r²SCAN+rVV10 predicts that In5CuSe4S4 (P-42m, no. 111) has a formation energy relative to the convex hull of 32 meV per atom, a cohesive energy of 3.55 eV atom⁻¹ and a crystallographic density Dx of 4.98 g/cm3.
r2SCAN gives CaFe2O4-type Ho2BaO4 (remark: 4f levels left out) a formation energy relative to the convex hull of 0.0 meV per atom and a crystallographic density Dx of 8.23 g/cm3.
r2SCAN gives PbSO3 (P21/m, no. 11) a formation energy relative to the convex hull of 100 meV per atom, a cohesive energy of 4.25 eV atom⁻¹, a crystallographic density Dx of 6.47 g/cm3 and a formation enthalpy with spin-orbit coupling of -1.322 eV atom⁻¹. Measurements on it find a density of 6.4 g/cm³ (scotlandite, monoclinic, calculated from X-ray cell). Measurements on PbSO3 (phase not stated) find a formation enthalpy of -669.9 kJ/mol (298 K).
r2SCAN predicts that TaGdNaKO5 (P4/nmm, no. 129) has a formation energy relative to the convex hull of 0.0 meV per atom, a cohesive energy of 6.09 eV atom⁻¹, a crystallographic density Dx of 6.05 g/cm3 and a formation enthalpy with spin-orbit coupling of -2.969 eV atom⁻¹.
r²SCAN+rVV10 predicts that LiRbSe (P4/nmm, no. 129) has a formation energy relative to the convex hull of 0.0 meV per atom, a cohesive energy of 3.11 eV atom⁻¹ and a crystallographic density Dx of 3.65 g/cm3.
r2SCAN predicts that SrCuO4 (P-1, no. 2) has a formation energy relative to the convex hull of 91 meV per atom, a cohesive energy of 4.14 eV atom⁻¹ and a crystallographic density Dx of 4.50 g/cm3.
r²SCAN+U gives ZnFeCrO4 (Imma) a formation energy relative to the convex hull of 0.0 meV per atom and a crystallographic density Dx of 5.34 g/cm3.
r2SCAN gives ScF3 (P6/mmm) a formation energy relative to the convex hull of 9 meV per atom, a cohesive energy of 5.91 eV atom⁻¹ and a crystallographic density Dx of 2.37 g/cm3. As measured, ScF3 (Pm-3m) has a cohesive energy of 5.86 eV per atom (heats of formation). As measured, ScF3 (rhombohedral) has a density of 2.5 g/cm³.
r²SCAN+rVV10 gives chalcopyrite AgGaSe2 (I-42d) a formation energy relative to the convex hull of 0.0 meV per atom, a cohesive energy of 3.42 eV atom⁻¹ and a crystallographic density Dx of 5.69 g/cm3. Measurements on it find a cohesive energy of 3.651 eV per atom (mass spectrometry) and a density of 5.7 g/cm³ (chalcopyrite, 298 K).
r²SCAN+rVV10 gives Ba3SbBO3 (P63/mmc, no. 194) a formation energy relative to the convex hull of 0.0 meV per atom, a cohesive energy of 5.61 eV atom⁻¹, a crystallographic density Dx of 5.04 g/cm3 and a formation enthalpy with spin-orbit coupling of -2.570 eV atom⁻¹.
r²SCAN+rVV10 predicts that Cd2SnGeAs4 (I-4) has a formation energy relative to the convex hull of 3 meV per atom, a cohesive energy of 2.96 eV atom⁻¹, a crystallographic density Dx of 5.62 g/cm3 and a formation enthalpy with spin-orbit coupling of -0.153 eV atom⁻¹.
r²SCAN+U predicts that BaCo3V2O10H2 (R-3m, no. 166) has a formation energy relative to the convex hull of 0.0 meV per atom and a crystallographic density Dx of 4.51 g/cm3.
r²SCAN+rVV10 gives AsTeSe2 (P1, no. 1) a formation energy relative to the convex hull of 67 meV per atom, a cohesive energy of 2.77 eV atom⁻¹, a crystallographic density Dx of 4.70 g/cm3 and a formation enthalpy with spin-orbit coupling of -0.026 eV atom⁻¹.
r2SCAN gives Ag5ScF8 (C2) a formation energy relative to the convex hull of 29 meV per atom, a cohesive energy of 3.84 eV atom⁻¹ and a crystallographic density Dx of 5.98 g/cm3.
r2SCAN predicts that double perovskite RuLa2LiO6 has a formation energy relative to the convex hull of 0.0 meV per atom, a cohesive energy of 5.99 eV atom⁻¹ and a crystallographic density Dx of 6.51 g/cm3.
r2SCAN gives Hf2ZnSrN4 (Cmcm, no. 63) a formation energy relative to the convex hull of 0.0 meV per atom, a cohesive energy of 5.81 eV atom⁻¹, a crystallographic density Dx of 9.05 g/cm3 and a formation enthalpy with spin-orbit coupling of -1.415 eV atom⁻¹.
r2SCAN predicts that ordered Hg0.5Cd0.25Zn0.25S (I-42m, no. 121) has a formation energy relative to the convex hull of 24 meV per atom, a cohesive energy of 2.45 eV atom⁻¹, a crystallographic density Dx of 6.10 g/cm3 and a formation enthalpy with spin-orbit coupling of -0.551 eV atom⁻¹.
r2SCAN predicts that Mg5Se4S (Immm) has a formation energy relative to the convex hull of 17 meV per atom, a cohesive energy of 3.66 eV atom⁻¹ and a crystallographic density Dx of 3.92 g/cm3.
r2SCAN gives Ca6CoN5 (P63/mcm) a formation energy relative to the convex hull of 0.0 meV per atom, a cohesive energy of 4.34 eV atom⁻¹ and a crystallographic density Dx of 3.02 g/cm3.
r2SCAN gives CsTaB2O6 (Pmn21) a formation energy relative to the convex hull of 0.0 meV per atom, a cohesive energy of 6.60 eV atom⁻¹, a crystallographic density Dx of 4.90 g/cm3 and a formation enthalpy with spin-orbit coupling of -2.791 eV atom⁻¹.
r2SCAN gives ZnBa3O4 (R-3c, no. 167) a formation energy relative to the convex hull of 27 meV per atom, a cohesive energy of 4.87 eV atom⁻¹ and a crystallographic density Dx of 6.03 g/cm3.
r2SCAN predicts that Nb5YK2O15 (Cmmm, no. 65) has a formation energy relative to the convex hull of 17 meV per atom, a cohesive energy of 6.48 eV atom⁻¹ and a crystallographic density Dx of 4.69 g/cm3.
r2SCAN gives GaTaF6 (Fm-3m) a formation energy relative to the convex hull of 50 meV per atom, a cohesive energy of 5.04 eV atom⁻¹, a crystallographic density Dx of 3.26 g/cm3 and a formation enthalpy with spin-orbit coupling of -3.033 eV atom⁻¹.
r2SCAN predicts that MgSnS2O8 (C2/m, no. 12) has a formation energy relative to the convex hull of 51 meV per atom, a cohesive energy of 4.58 eV atom⁻¹, a crystallographic density Dx of 3.55 g/cm3 and a formation enthalpy with spin-orbit coupling of -1.773 eV atom⁻¹.